First-principles data

Li2PbCl4 (I-42d, tetragonal)
functional: r2SCAN
Cl-site Vzz: 4.53 ×10²¹ V/m²
asymmetry parameter of the electric field gradient at Cl: 0.40
abs(CQ) for Cl: 8.94 MHz
max. NQR freq. (Cl): 4.59 MHz

La2IrPdC (P4/mmm, tetragonal)
functional: r2SCAN
La-site Vzz: -27.3 ×10²¹ V/m²
asymmetry parameter of the electric field gradient at La: 0.28
abs(CQ) for La: 136 MHz
max. NQR freq. (La): 28.9 MHz
Pd-site Vzz: 1.83 ×10²¹ V/m²
asymmetry parameter of the electric field gradient at Pd: 0.00

Ca2Ni7ZnAs3 (I-4m2, tetragonal)
functional: r2SCAN
Ca-site Vzz: 0.86 ×10²¹ V/m²
asymmetry parameter of the electric field gradient at Ca: 0.03
abs(CQ) for Ca: 0.853 MHz
max. NQR freq. (Ca): 0.183 MHz
Zn-site Vzz: 0.77 ×10²¹ V/m²
asymmetry parameter of the electric field gradient at Zn: 0.00

Zr5Fe4Co (P4/mmm)
functional: r2SCAN
Co-site Vzz: 0.99 ×10²¹ V/m²
asymmetry parameter of the electric field gradient at Co: 0.88
abs(CQ) for Co: 10.0 MHz
max. NQR freq. (Co): 1.97 MHz

NbPtAuZn (P4mm, tetragonal)
functional: r2SCAN
Nb-site Vzz: 0.83 ×10²¹ V/m²
asymmetry parameter of the electric field gradient at Nb: 0.00
abs(CQ) for Nb: 6.43 MHz
max. NQR freq. (Nb): 1.07 MHz
Zn-site Vzz: -0.02 ×10²¹ V/m²

NaLaNiWO6 (P2_1/m, monoclinic)
functional: r2SCAN+U
Na-site Vzz: -0.57 ×10²¹ V/m²
asymmetry parameter of the electric field gradient at Na: 0.18
abs(CQ) for Na: 1.44 MHz
max. NQR freq. (Na): 0.724 MHz
La-site Vzz: -12.0 ×10²¹ V/m²
asymmetry parameter of the electric field gradient at La: 0.69

(ClO2)BF4 (Cc)
functional: r2SCAN+rVV10
B-site Vzz: -0.38 ×10²¹ V/m²
asymmetry parameter of the electric field gradient at B: 0.86
abs(CQ) for B: 0.376 MHz
max. NQR freq. (B): 0.210 MHz
Cl-site Vzz: -19.5 ×10²¹ V/m²
asymmetry parameter of the electric field gradient at Cl: 0.21

manganese(II) fluorosulfate (P-3, trigonal)
functional: r2SCAN+U+rVV10
F-site Vzz: 24.6 ×10²¹ V/m²
asymmetry parameter of the electric field gradient at F: 0.00

ScMgPd (I4mm)
functional: r2SCAN
Sc-site Vzz: 2.45 ×10²¹ V/m²
asymmetry parameter of the electric field gradient at Sc: 0.00
abs(CQ) for Sc: 13.0 MHz
max. NQR freq. (Sc): 2.79 MHz
Mg-site Vzz: 0.14 ×10²¹ V/m²
asymmetry parameter of the electric field gradient at Mg: 0.00

Ca2NiCoN2 (Pmmm, orthorhombic)
functional: r2SCAN
Ca-site Vzz: -2.68 ×10²¹ V/m²
asymmetry parameter of the electric field gradient at Ca: 0.23
abs(CQ) for Ca: 2.65 MHz
max. NQR freq. (Ca): 0.564 MHz
Ni-site Vzz: -2.46 ×10²¹ V/m²
asymmetry parameter of the electric field gradient at Ni: 0.00

L12 VCo3
functional: r2SCAN
V-site Vzz: 0.00 ×10²¹ V/m²
Co-site Vzz: -1.50 ×10²¹ V/m²
asymmetry parameter of the electric field gradient at Co: 0.00
abs(CQ) for Co: 15.2 MHz
max. NQR freq. (Co): 3.26 MHz

C6H6ClN3 (P2_1/c, monoclinic)
functional: r2SCAN+rVV10
Cl-site Vzz: -2.95 ×10²¹ V/m²
asymmetry parameter of the electric field gradient at Cl: 0.31
abs(CQ) for Cl: 5.83 MHz
max. NQR freq. (Cl): 2.96 MHz

Zr4Co2Ga5 (P2/m)
functional: r2SCAN
Co-site Vzz: 7.81 ×10²¹ V/m²
asymmetry parameter of the electric field gradient at Co: 0.37
abs(CQ) for Co: 79.3 MHz
max. NQR freq. (Co): 16.8 MHz

C8H4N8Tl2 (C2/c, monoclinic)
functional: r2SCAN+rVV10
Tl-site Vzz: 8.55 ×10²¹ V/m²
asymmetry parameter of the electric field gradient at Tl: 0.76

SrHfN2 (P4/nmm, tetragonal)
functional: r2SCAN
Sr-site Vzz: 3.07 ×10²¹ V/m²
asymmetry parameter of the electric field gradient at Sr: 0.00
abs(CQ) for Sr: 22.7 MHz
max. NQR freq. (Sr): 3.78 MHz
Hf-site Vzz: 3.61 ×10²¹ V/m²
asymmetry parameter of the electric field gradient at Hf: 0.00

VWP2 (P-3m1, trigonal)
functional: r2SCAN
V-site Vzz: -1.24 ×10²¹ V/m²
asymmetry parameter of the electric field gradient at V: 0.00
abs(CQ) for V: 1.56 MHz
max. NQR freq. (V): 0.334 MHz
W-site Vzz: -10.6 ×10²¹ V/m²
asymmetry parameter of the electric field gradient at W: 0.00

Rb2NaIrH6 (Fm-3m, cubic)
functional: r2SCAN
Rb-site Vzz: 0.00 ×10²¹ V/m²
Na-site Vzz: 0.00 ×10²¹ V/m²
Ir-site Vzz: 0.00 ×10²¹ V/m²
H-site Vzz: 1.25 ×10²¹ V/m²
asymmetry parameter of the electric field gradient at H: 0.00
abs(CQ) for H: 0.086 MHz

Rh4Ge3Sb (Pm, monoclinic)
functional: r2SCAN
Sb-site Vzz: -13.7 ×10²¹ V/m²
asymmetry parameter of the electric field gradient at Sb: 0.07
abs(CQ) for Sb: 180 MHz
max. NQR freq. (Sb): 53.8 MHz

EuCl2·2H2O (C2/c, monoclinic)
functional: r2SCAN+rVV10
Eu-site Vzz: 9.09 ×10²¹ V/m²
asymmetry parameter of the electric field gradient at Eu: 0.26
abs(CQ) for Eu: 198 MHz
max. NQR freq. (Eu): 58.8 MHz
O-site Vzz: -12.6 ×10²¹ V/m²
asymmetry parameter of the electric field gradient at O: 0.88

BaIr2SnSb (P2_1/m, monoclinic)
functional: r2SCAN
Ba-site Vzz: 3.52 ×10²¹ V/m²
asymmetry parameter of the electric field gradient at Ba: 0.67
abs(CQ) for Ba: 20.1 MHz
max. NQR freq. (Ba): 10.8 MHz
Sn-site Vzz: -8.84 ×10²¹ V/m²
asymmetry parameter of the electric field gradient at Sn: 0.01

Gd2H4Te (R-3m, rhombohedral)
functional: r2SCAN
Gd-site Vzz: 5.48 ×10²¹ V/m²
asymmetry parameter of the electric field gradient at Gd: 0.02
abs(CQ) for Gd: 168 MHz
max. NQR freq. (Gd): 84.2 MHz
Te-site Vzz: 9.72 ×10²¹ V/m²
asymmetry parameter of the electric field gradient at Te: 0.01

Pd2SnP (Pnma, orthorhombic)
functional: r2SCAN
Sn-site Vzz: 15.6 ×10²¹ V/m²
asymmetry parameter of the electric field gradient at Sn: 0.83
P-site Vzz: 1.84 ×10²¹ V/m²
asymmetry parameter of the electric field gradient at P: 0.97

Sr2Zn3Ge (Pmm2, orthorhombic)
functional: r2SCAN
Ge-site Vzz: 4.47 ×10²¹ V/m²
asymmetry parameter of the electric field gradient at Ge: 0.49
abs(CQ) for Ge: 21.2 MHz
max. NQR freq. (Ge): 3.46 MHz

Rh2AgSn4 (R-3m, rhombohedral)
functional: r2SCAN
Rh-site Vzz: -2.48 ×10²¹ V/m²
asymmetry parameter of the electric field gradient at Rh: 0.00
Ag-site Vzz: -12.6 ×10²¹ V/m²
asymmetry parameter of the electric field gradient at Ag: 0.00